Formula	System	Method	Remark	Principal ⁶⁹Ga hyperfine value (smallest in size) [MHz]	Principal ⁶⁹Ga hyperfine value (middle in size) [MHz]	Principal ⁶⁹Ga hyperfine value (largest in size) [MHz]
α-GaN	cadmium–aluminum defect pair (Cd_Ga–Al_Ga), charge 0, spin 1/2, about Cs symmetry, nucleus: Ga with 4 N at 1.93 to 1.95 Å, 1.94 Å from the atom with the most spin, mean of 2 alike	HSE06	the isotropic part lacks core polarization	-90.9	-94.9	-95.3